## CuZrP₂ (P4/nmm), point defect Au(Cu), 1 in 8
SevenNet-l3i5 (machine-learned potential) results
substitutional energy: 0.87 eV

## Ge₂Bi₂Te₅ (R3m), point defect Zn(Bi) (site 2 of 2), 1 in 8
optPBE-vdW results
substitutional energy: -0.13 eV

## Ba₂AuIn₄Ge₃ (C222), point defect Sb(Ge) (4-fold site), 1 in 9
DFT (PBEsol) results
substitutional energy: -0.04 eV

## La₂AuAl₇ (P4mm), point defect Ga(Al) (site 2 of 5), 1 in 28
DFT (PBEsol) results
substitutional energy: -0.41 eV

## Tl₂ReCl₆ (Fm-3m), point defect Zn(Tl), 1 in 8
DFT (PBEsol) results
remark: not the ground state; doubtful: the cell's symmetry or starting geometry may have kept it from a lower structure
substitutional energy: 2.34 eV

## Sc₂Ir (Fd-3m), point defect Hf(Sc) (6-fold site), 1 in 16
DFT-LDA results
remark: doubtful: it includes the strain energy of another functional's geometry
substitutional energy: -0.16 eV

## Cu₂ZnGeTe₄ (I-4), point defect Cl(Te), 1 in 16
r2SCAN meta-GGA results
substitutional energy: -0.28 eV

## Y₃Sc₂InN₆ (C2), point defect Sr(Y) (site 1 of 3), 1 in 9
optB88-vdW results
remark: doubtful: it includes the strain energy of another functional's geometry
substitutional energy: 3.72 eV

## CuMn₅S₈ (I-4m2), point defect Al(Mn) (4-fold site), 1 in 10
r2SCAN meta-GGA results
remark: doubtful
substitutional energy: -0.77 eV

## Cs2RbGaF6 (Fm-3m), Se substituting for F, 1 in 18
HSE06 hybrid DFT results
remark: doubtful: it includes the strain energy of another functional's geometry
substitutional energy: 5.70 eV

## Rh₂ZnSn₄ (R-3m), point defect Ag(Zn), 1 in 4
HSE06 hybrid DFT results
substitutional energy: 0.16 eV

## moganite (silica) (C2/c), point defect Li(Si) (site 2 of 2), 1 in 18
r2SCAN+D4 results
substitutional energy: 11.20 eV

## HfPt₂S₃Se₃ (P3m1), point defect P(S) (site 1 of 3), 1 in 12
MACE-MPA-0+D3(BJ) (machine-learned potential) results
substitutional energy: 0.28 eV

## VRuCoSi₃ (R3m), point defect Cu(Ru), 1 in 4
r2SCAN meta-GGA results
substitutional energy: 0.75 eV

## chalcopyrite cadmium tin arsenide (I-42d), point defect Ru(Cd), 1 in 8
MS-PBEl results
remark: doubtful: it includes the strain energy of another functional's geometry
substitutional energy: 1.18 eV

## WMo4N5 (P-6m2), C substituting for N (site 3 of 3), 1 in 20
r2SCAN meta-GGA results
substitutional energy: -0.26 eV

## Ca₆SnO₈ (Fm-3m), point defect S(O) (6-fold site), 1 in 16
DFT (PBEsol) results
substitutional energy: 3.62 eV

## rhombohedral Rb₄CdCl₆ (R3̄c, no. 167), K on the Rb site (8-fold site), 1 in 16
HSE06 hybrid DFT results
substitutional energy: 0.07 eV

## SrMoN3 (P1), Se substituting for N (site 4 of 6), 1 in 18
HSE06 hybrid DFT results
remark: doubtful: it includes the strain energy of another functional's geometry
substitutional energy: 0.86 eV

## RbFeS₂ (Immm), point defect Ni(Fe), 1 in 8
PET-OMat-S (machine-learned potential) results
substitutional energy: 0.30 eV

## InPS₂Se₂ (P1), point defect Sn(In), 1 in 6
HSE06 hybrid DFT results
remark: doubtful: it includes the strain energy of another functional's geometry
substitutional energy: 1.60 eV

## Ba₂MgAl₂As₄ (P-1), point defect Na(Mg), 1 in 4
HSE06 hybrid DFT results
remark: doubtful: it includes the strain energy of another functional's geometry
substitutional energy: 0.97 eV

## La₃CoBi (R-3m), point defect In(Bi), 1 in 7
DFT (PBEsol) results
substitutional energy: 0.90 eV

## Sc4Ru2GaSn (R-3m), Pb substituting for Sn, 1 in 4
r2SCAN+SOC results
substitutional energy: 0.64 eV